Simulation summary

[GGA-PBEsol] ScHfN2 (space group R-3m), neutral V_Sc, 28-atom cell: density of electronic states g(E) within roughly 0.4 eV on either side of the Fermi level = 0.194 states/eV per atom
[vdW-DF2] ZrTiNbN3 (space group C2/c), neutral Zr_Nb, 36-atom cell: density of electronic states g(E) within roughly 0.4 eV on either side of the Fermi level = 0.431 states/eV per atom